DFT results

crystal, space group, case, theory, remark, result
vacant arsenic site near the boundary between the HfO₂ overlayer and indium-terminated InAs(001), -, "5.0 Å into the InAs from interface 1, the upper cation-terminated (001) face of InAs against HfO₂, site bonded to 4 In", hybrid DFT (HSE06), one site in one model; one charge is only metastable; the defect moves or rebonds away from this site; not converged with the cell's size; this method missed its lab check, transition level above valence band of amorphous HfO2 (-2/-3) 3.59 eV; transition level below conduction band of amorphous HfO2 (-2/-3) 1.96 eV
amorphous 3:2:1 indium-gallium-zinc oxide, -, "O atom (bonded to 2 In, 1 Ga and 1 Zn at 1.99 to 2.30 Å), quenched, defect-free, sample ID 3", LAK on r²SCAN geometries, such values missed their lab check; a learned potential made the glass, quadrupole coupling C_Q of ¹⁷O 2.45 MHz
"Hf₀.₅Zr₀.₅O₂ + 6.25 at.% Sn (cation basis), orthorhombic Pbca, antipolar", -, "epitaxially strained to the (111) plane of the polar phase at 0% biaxial strain, in its own lowest-energy orientation, single Hf₁₅Zr₁₅Sn₂O₆₄ SQS", DFT (LDA), not checked against measurements, energy relative to the polar Pca21 film -14.3 meV per formula unit
amorphous In-Ga-Zn oxide (In:Ga:Zn = 2:3:1), -, "O atom (bonded to 1 In, 2 Ga and 1 Zn; 3.10 Å from the defect) at interstitial H (charge -1; as a hydroxyl; nearest metals Ga at 2.6 Å, Ga at 2.6 Å, Ga at 2.8 Å, Ga at 3.4 Å and Zn at 3.4 Å)", LAK on r²SCAN geometries, "such values missed their lab check; a learned potential made the glass; it may ionize in a larger cell; metals trap two of the electrons, and in HSE06 such forms are almost never as stable as charge +1", quadrupole coupling C_Q of ¹⁷O -2.30 MHz
uncoated RuAl(110) substrate, -, "ordered monolayer of the alkyne C14H26 (R-C≡CH → RCC* + ½ H2, R = dodecyl), coverage 5.32 molecules nm⁻², 2 per surface cell", BEEF-vdW on rev-vdW-DF2 geometries, this kind of calculation missed its lab check; r2SCAN+rVV10's magnetism here may be an artefact; such changes were mostly too negative, change in work function on coating -1.14 eV
Ga₂O₃ in the amorphous phase, -, "O atom (bonded to 3 Ga; 2.90 Å from the defect) at interstitial H (charge +1; as a hydroxyl; nearest metals Ga at 2.4 Å, Ga at 2.4 Å, Ga at 2.8 Å, Ga at 3.0 Å and Ga at 3.3 Å)", HSE06 on r²SCAN geometries, such values missed their lab check; a learned potential made the glass, quadrupole coupling C_Q of ¹⁷O 5.28 MHz
gas-phase dissociation AlMe2(NiPr2)⁺ → AlMe2 + NiPr2⁺ (rearranged), -, -, ωB97M-V//ωB97X-D3(BJ), not checked against measurements, dissociation energy at 0 K 1.44 eV
vapor-phase conversion of SnCl₄ to Sn((CH₃)₃CNH)Cl₃ by protonolysis with (CH₃)₃CNH₂ (byproduct HCl), -, -, ωB97M-V//ωB97X-D3(BJ), -, Eckart tunneling factor at the highest transition state (100 °C) 1; Eckart tunneling factor at the highest transition state (200 °C) 1; Eckart tunneling factor at the highest transition state (300 °C) 1; Eckart tunneling factor at the highest transition state (400 °C) 1
bare AlN(101̄0) surface, -, "reaction N2H4(g) → NH2* + NH2* (dissociative adsorption; NH2 goes to the Al atom and NH2 to the N atom) at two bonded surface atoms (bare Al and bare N), lateral cell area of 1.23 nm²", rev-vdW-DF2//r²SCAN+rVV10, not checked against measurements, "adsorption energy before reaction (negative if bound) -2.55 eV; reaction energy (from the separated reactants to the product, at the best site found) -3.05 eV"
"Hf₀.₂₅Zr₀.₇₅O₂:Ga (Pca2₁, 12.5% cation-site substitution, 3.12% of O sites vacant for charge balance)", -, "cell and ions relaxed to zero stress, single Zr₂₁Hf₇Ga₄O₆₂ SQS cell, single-domain state, 1 along the long axis, 3 along P measured from the fluorite phase", hybrid DFT (HSE06), not checked against measurements; the polar phase is strongly distorted, elastic constant C11 279 GPa; elastic constant C22 365 GPa; elastic constant C33 366 GPa; elastic constant C23 123 GPa; elastic constant C13 78 GPa; elastic constant C12 110 GPa
CHCCHCCF₂* on Al/Cu-terminated θ-CuAl₂(101), -, -, r²SCAN+rVV10//rev-vdW-DF2, the same calculation in rev-vdW-DF2 missed its lab check, "adsorption energy (negative if bound) -3.39 eV; formation energy (against CH4(g), HF(g) and H2(g)) 8.91 eV"
RhSi, Pnma, "Co on Rh's site, rich limits set by the pure elements or spontaneous vacancies, ignoring other compounds", RPBE on r²SCAN geometries, not checked against measurements, "solution energy (Rh-rich, Co from bulk Co) 0.83 eV; solution energy (Si-rich, Co from bulk Co) -0.75 eV"